Simulation summary

## AgCCa2Ir (P4/mmm, #123), neutral vacancy on the C sublattice, 30-atom supercell, elemental reference states
r2SCAN meta-GGA results
defect formation energy: 1.20 eV

## Br2CoO3Sb2, isolated sheet
r2SCAN meta-GGA results
electron affinity: 3.95 eV

## Co3Ni3W2 (R32, #155), (10-10) face, d_slab = 5.8 Å
HSE06 hybrid DFT results
density of states within about 0.2 eV of the Fermi level: 0.346 states/eV per atom
spin polarisation near the Fermi level: 29.98 %
largest spin moment on one atom: 2.115 μB

## Cl2FHSr2 (P-4m2, #115), I atom occupying a Cl lattice site, 1 of 16 replaced
r2SCAN meta-GGA results
substitution energy: 1.66 eV

## SbSe2Tl (P1, #1), S atom occupying a Se lattice site (site 2 of 4), 1 of 24 replaced
GGA-PBEsol results
substitution energy: -0.01 eV

## AgPd (P-6m2, #187), neutral N interstitial, palladium-rich, 36 atoms/cell
GGA-PBEsol results
defect formation energy: 1.88 eV

## BiPd2 (P-62m, #189), Ag atom occupying a Pd lattice site (13-fold site), 1 of 18 replaced
r2SCAN meta-GGA results
lattice constant a: 7.734 Å
lattice constant c: 3.306 Å
mean distance from the doped site to its 13 nearest neighbours: 3.079 Å
change in volume per atom: 1.254 %

## InZn3, film with its surfaces parallel to the (001) planes, t ≈ 8 Å, outermost In atoms replaced with Pb
rMS-RPBEl results
remark: doubtful
density of states within about 0.2 eV of the Fermi level: 0.197 states/eV per atom